Relaxed structures from a DFT study of the aqueous cleavage of the Ge-O bond of Ge(OH)3-OH by F⁻; 3 further explicit waters

They can include metastable forms and fragments. Learned potentials proposed many of the starting structures.

The reactants' complex (1 F, 1 Ge, 10 H and 7 O atoms, charge -1, singlet), relaxed in B3LYP-D4 in a continuum of water:
19
pbc="F F F"
O -2.305 0.417 0.196
Ge -1.178 1.124 -0.987
O 0.077 2.097 -0.214
O -0.533 -0.123 -2.077
O -2.063 2.299 -1.982
F 1.221 0.779 1.669
O 0.552 -2.083 -0.53
O 2.81 -0.632 0.176
O -0.618 -1.011 1.795
H -1.807 -0.144 0.846
H 0.535 1.601 0.534
H -0.143 -0.88 -1.558
H 3.1 -0.063 -0.551
H 1.426 -1.656 -0.356
H -2.702 1.873 -2.576
H 0.06 -1.912 0.302
H 2.25 -0.045 0.759
H 0.111 -0.323 1.859
H -0.794 -1.317 2.697

The products' complex (1 F, 1 Ge, 10 H and 7 O atoms, charge -1, singlet), relaxed in B3LYP-D4 in a continuum of water:
19
pbc="F F F"
O -0.013 -2.408 0.544
Ge -0.017 -0.665 0.883
O 0.137 0.419 -0.435
O -1.405 -0.477 1.973
O 1.567 -0.441 -2.454
F 1.409 -0.448 1.962
O 1.819 -2.94 -1.413
O -1.062 2.739 -0.254
O -2.127 2.152 2.174
H 0.661 -2.641 -0.147
H -0.606 1.842 -0.356
H -1.682 0.472 2.07
H 2.386 0.076 -2.467
H 1.821 -2.042 -1.839
H 1.032 -0.074 -1.679
H -1.722 2.771 -0.963
H 2.705 -3.041 -1.034
H -1.813 2.446 1.278
H -3.09 2.259 2.155

An intermediate (1 F, 1 Ge, 10 H and 7 O atoms, charge -1, singlet), relaxed in B3LYP-D4 in a continuum of water:
19
pbc="F F F"
O 0.674 -0.86 1.102
Ge 0.243 -1.349 -0.639
O -1.543 -1.182 -0.34
O 1.003 -2.98 -0.456
O 1.198 0.069 -1.246
F -0.155 -1.775 -2.45
O -2.262 1.514 0.075
O 0.365 2.524 -0.225
O 1.037 1.533 2.297
H 0.345 -1.509 1.739
H -2.024 -1.437 -1.144
H 0.9 -3.477 -1.283
H 1.171 0.074 -2.216
H -2.058 0.561 -0.044
H -1.387 1.948 -0.043
H 0.615 2.36 0.712
H 0.678 1.703 -0.672
H 0.882 0.638 1.892
H 0.321 1.644 2.94
